Simulation summary

1. amorphous InGaZnO4 of low density (5.24 g/cm³), Zn atom (bonded to 3 O; 2.32 Å from the defect) at an O vacancy holding one H (charge +1; as H on metal; the missing O was bonded to 1 In and 2 Zn; nearest metals In at 1.9 Å, Zn at 2.2 Å, Zn at 2.3 Å, Zn at 3.3 Å and In at 4.1 Å): r²SCAN (remark: not checked against measurements; a learned potential made the glass; includes a lasting rearrangement of the glass; without the cell's charged background, about 0.2 eV higher per unit of positive charge; with the core hole its sign may differ) initial-state Zn 1s core-level binding energy shift relative to the Zn average in the defect-free film 0.45 eV, initial-state zinc 1s core-electron binding energy minus that of the same atom without the defect 0.25 eV
2. the aqueous reaction HF + Zr(OH)3(OHf(OH)3) → HfF(OH)3 + Zr(OH)4, undissociated molecules at 1 mol/L in pure water, no explicit solvent: LC-ωPBE-D3(BJ)/SMD//B3LYP-D4 (remark: checked against only a few measurements; the continuum hydrates HF too weakly) ΔrG(25 °C) -54.0 kJ/mol